Computed values

Formula, Space group, System, Theory, Result
Sn₄Ge₂STe₅, P3m1, "neutral tin vacancy (site 1 of 4), simulation box of 36 atoms", r2SCAN meta-GGA, mean radial shift ⟨Δr⟩ of the defect's first neighbours (negative if inward) 0.570 Å; largest host-atom relaxation distance 0.573 Å
WMo₂Te₆, P6̄m2, "neutral tellurium vacancy (site 1 of 3), simulation box of 36 atoms", r2SCAN+rVV10, mean radial shift ⟨Δr⟩ of the defect's first neighbours (negative if inward) -0.077 Å; largest host-atom relaxation distance 0.093 Å
SrBiAs, Cmcm, "neutral bismuth vacancy, simulation box of 30 atoms", r2SCAN meta-GGA, mean radial shift ⟨Δr⟩ of the defect's first neighbours (negative if inward) -0.072 Å
Sc5SbTe5, P-1, "neutral Sc vacancy (site 3 of 3), 33-atom cell", r2SCAN meta-GGA, mean radial shift ⟨Δr⟩ of the defect's first neighbours (negative if inward) -0.002 Å; largest host-atom relaxation distance 0.064 Å
HfIrGe, Pnma, "neutral iridium vacancy, simulation box of 24 atoms", r2SCAN meta-GGA, mean radial shift ⟨Δr⟩ of the defect's first neighbours (negative if inward) -0.216 Å; largest host-atom relaxation distance 0.233 Å
Ru2CuAl3, P4/nmm, "neutral Al vacancy (8-fold site), 24-atom cell", r2SCAN meta-GGA, mean radial shift ⟨Δr⟩ of the defect's first neighbours (negative if inward) -0.074 Å; largest host-atom relaxation distance 0.080 Å
W₂RuCuAl₄, Pmm2, "neutral copper antisite on the tungsten site (12-fold site), simulation box of 32 atoms", r2SCAN meta-GGA, mean radial shift ⟨Δr⟩ of the defect's first neighbours (negative if inward) 0.000 Å; largest host-atom relaxation distance 0.099 Å
Sc₆P₃As₂Sb, C2/m, "neutral phosphorus vacancy (site 2 of 2), simulation box of 36 atoms", r2SCAN meta-GGA, mean radial shift ⟨Δr⟩ of the defect's first neighbours (negative if inward) 0.110 Å; largest host-atom relaxation distance 0.150 Å